DFT results

Formula	Symmetry	Theory	Computed DD-RSH-CAM Eg(min. direct) − Eg(fundamental) [eV]
cubic BAs	F-43m	DD-RSH-CAM with spin-orbit coupling	2.22
Y₄Ti₃SnO₁₄	R3̄m, no. 166	DD-RSH-CAM with spin-orbit coupling	0.05
Ag2HgSiSeS3	Cm	DD-RSH-CAM with spin-orbit coupling	0.22
bromellite (beryllia)	-	DD-RSH-CAM	0.00
MgBeSn₂P₄	I4̄, no. 82	DD-RSH-CAM with spin-orbit coupling	0.03
In₃AsTeSe₂	Cm, no. 8	DD-RSH-CAM with spin-orbit coupling	0.00
alpha-zinc orthosilicate	-	DD-RSH-CAM with spin-orbit coupling	0.00
Li₂Tl₂SnTe₄	Fmm2, no. 42	DD-RSH-CAM with spin-orbit coupling	0.03
Cd₂ZnTe₃	Imm2, no. 44	DD-RSH-CAM with spin-orbit coupling	0.00
CaGa₂P₂	P6₃/mmc, no. 194	DD-RSH-CAM with spin-orbit coupling	0.77
hexagonal YGaO₃	P6₃cm, no. 185	DD-RSH-CAM with spin-orbit coupling	0.05
Mg₂Ga₂SeS₄	P3̄m1, no. 164	DD-RSH-CAM with spin-orbit coupling	0.00
GaAl₂N₃	Cm, no. 8	DD-RSH-CAM with spin-orbit coupling	0.00
SiAs4Se8	P-1	DD-RSH-CAM with spin-orbit coupling	0.00
tetragonal silicon(IV) sulfide	-	DD-RSH-CAM	0.14
ZnBeTe₂	P4̄m2, no. 115	DD-RSH-CAM with spin-orbit coupling	0.13
olivine-type Mg₂SnSe₄	-	DD-RSH-CAM with spin-orbit coupling	0.00
CdIn2S4	Fd-3m	DD-RSH-CAM with spin-orbit coupling	0.10
Zn5Al2S8	C2	DD-RSH-CAM with spin-orbit coupling	0.07
CuHg2AlS4	I-4	DD-RSH-CAM with spin-orbit coupling	0.00
SrLaCuS₃	Pnma, no. 62	DD-RSH-CAM with spin-orbit coupling	0.00
2H-copper scandium oxide	P6₃/mmc, no. 194	DD-RSH-CAM with spin-orbit coupling	0.13
GeSi₇	P4̄3m, no. 215	DD-RSH-CAM with spin-orbit coupling	0.00
Na₂CdS₂	Ibam, no. 72	DD-RSH-CAM with spin-orbit coupling	0.00
half-Heusler ZrRhSb	-	DD-RSH-CAM with spin-orbit coupling	0.99
LiLaO₂	P2₁/c, no. 14	DD-RSH-CAM with spin-orbit coupling	0.28
ilmenite-type zinc tin trioxide	R3̄, no. 148	DD-RSH-CAM with spin-orbit coupling	0.08
Rb₂ZnSnTe₄	I4̄2m, no. 121	DD-RSH-CAM with spin-orbit coupling	0.55
Ca₂Hf₇O₁₆	R3̄, no. 148	DD-RSH-CAM with spin-orbit coupling	0.03
Ba₃Sr₄O₇	R3̄m, no. 166	DD-RSH-CAM with spin-orbit coupling	0.00
HgGa2Se3	P21/m	DD-RSH-CAM with spin-orbit coupling	0.12
K₆CdTe₄	P6₃mc, no. 186	DD-RSH-CAM with spin-orbit coupling	0.00